According to MS-B86bl, tetragonal Hf<sub>4</sub>CO (space group I4<sub>1</sub>md) has a mean density of states in a window of roughly ±0.4 eV centred on E<sub>F</sub> of 0.410 states/eV per atom.
At the r²SCAN level, cubic Ti<sub>7</sub>LaO<sub>12</sub> (space group Im-3) shows a mean density of states in a window of roughly ±0.4 eV centred on E<sub>F</sub> of 0.505 states/eV per atom, a spin polarisation in the vicinity of the Fermi level of 82.02 % and a highest spin magnetic moment among all atomic sites of 1.194 μ_B.
At the r2SCAN+SOC level, tetragonal Nb<sub>5</sub>Ba<sub>2</sub>O<sub>9</sub> (space group P4/mmm) (+1% biaxial strain in the (001) plane) shows a mean density of states in a window of roughly ±0.4 eV centred on E<sub>F</sub> of 0.179 states/eV per atom, an energy difference ΔE with respect to the unstrained lattice of 3.554 meV/atom and a mean in-plane normal stress in the tension-positive convention of 4.185 GPa.
At the AM05 level, orthorhombic ZnCu<sub>2</sub>GeSTe<sub>3</sub> (space group Amm2) (at 6 GPa) shows a mean density of states in a window of roughly ±0.4 eV centred on E<sub>F</sub> of 0.293 states/eV per atom.